Calculated properties

Q: What does r²SCAN give for W3RuB2 in Fmm2?
A: The volume per atom is 12 A^3/atom.

Q: What does HSE06 + SOC give for the interface of InSb₀.₀₆₂₅As₀.₉₃₇₅ with In₀.₅Al₀.₅As₀.₅Sb₀.₅ on GaSb(001)?
A: The conduction band offset ΔE_c (positive if lower in InSb0.0625As0.9375) is 0.875 eV, the valence band offset ΔE_v (positive if lower in In₀.₅Al₀.₅As₀.₅Sb₀.₅) is -0.0496 eV, the computed band gap of InSb0.0625As0.9375 is 0.208 eV and the computed band gap of In₀.₅Al₀.₅As₀.₅Sb₀.₅ is 1.03 eV.

Q: What does r²SCAN+rVV10 give for a ferroelectric orthorhombic HfO₂ (110)/trigonal GeO₂ (101̄1) junction, lattice match 2?
A: The d_min (film–substrate) is 1.70 Å.

Q: What does r²SCAN give for a VSi₂/Ge (110) Schottky contact?
A: The interface energy per unit area is 1.60 J/m².

Task: estimate the r²SCAN+rVV10 with HSE06 band edges result for trigonal CaI₂ (0001) on an InSe (0001) (P6₃/mmc) substrate.
Answer: valence band offset ΔE_v (positive if lower in InSe) -1.33 eV and conduction band offset ΔE_c (positive if lower in InSe) 1.82 eV

Task: estimate the PBEsol result for calcium tin germanide (Ca₄Sn₃Ge) in Pmm2.
Answer: crystallographic density D_x 4.36 g/cm³, energy relative to competing phases 15 meV atom⁻¹ and density of states at the Fermi level 0.48 per eV per atom

Task: estimate the r²SCAN+rVV10 with HSE06 band edges result for trirutile ZnSb₂O₆ (100) on a cubic PbTe (100) substrate.
Answer: valence band offset ΔE_v (positive if lower in PbTe) -3.19 eV and conduction band offset ΔE_c (positive if lower in PbTe) -0.765 eV

Task: estimate the r²SCAN+rVV10 result for a rock-salt NaI (100)/cubic Li₂AgSb (110) junction.
Answer: work of separation per unit area 0.390 J/m², d_min (film–substrate) 2.80 Å and interface dipole -1.45 eV

Task: estimate the r²SCAN+rVV10 result for scandium nitride (Sc₃N₂) in P3̄m1 (partner: GaN(10-10)).
Answer: adhesion energy per unit area on GaN(101̄0) at the r²SCAN+rVV10 level 3.68 J/m²

Q: What does r²SCAN+rVV10 give for P-3m1 HfSe2(0001) on P63mc ZnS(10-10), fit 3?
A: The work of separation per unit area is 0.304 J/m², the d_min (film–substrate) is 2.73 Å and the interface dipole is -0.595 eV.

Q: What does r²SCAN+rVV10 with HSE06 band edges give for a vertical GeSe/WSi₂N₄ heterostructure of monolayers?
A: The conduction band offset ΔE_c (positive if lower in WSi₂N₄) is -0.151 eV.

Task: estimate the r²SCAN+rVV10 result for a fcc Au (111)/hexagonal TiB₂ (0001) junction, lattice match 4.
Answer: work of separation per unit area 4.90 J/m², d_min (film–substrate) 2.75 Å and interfacial contact potential 0.185 eV

Q: What does r²SCAN+rVV10 with HSE06 band edges give for orthorhombic YF₃ (101) on a cubic Ge (111) substrate?
A: The valence band offset ΔE_v (positive if lower in Ge) is -6.66 eV and the conduction band offset ΔE_c (positive if lower in Ge) is 2.98 eV.

Q: What does r²SCAN+rVV10 give for an orthorhombic CaZrO₃ (001)/orthorhombic Sr₂Nb₂O₇ (010) junction?
A: The work of separation per unit area is 1.12 J/m², the d_min (film–substrate) is 2.33 Å and the interface dipole is -0.0799 eV.

Task: estimate the r²SCAN result for nickel aluminum germanide (Ni₉AlGe₂) in P4/mmm.
Answer: shear modulus μ 103 GPa and Young's modulus E 265 GPa

Task: estimate the r²SCAN+rVV10 with HSE06 band edges result for P21/m MoTe2(001) on Fm-3m K2Se(111) (remark: this method failed a lab check: a barrier's change between two metals on one substrate).
Answer: barrier height Φ_Bn 2.52 eV and barrier height Φ_Bp 0.437 eV